DFT results

Calculations on gaseous In(NMe2) (name: (dimethylamido)indium) with ωB97M-V//ωB97X-D3(BJ) (remark: not checked against measurements) yield a vertical ionization potential of 7.39 eV, an IP_ad of 6.85 eV and an EA (vertical) of 0.04 eV.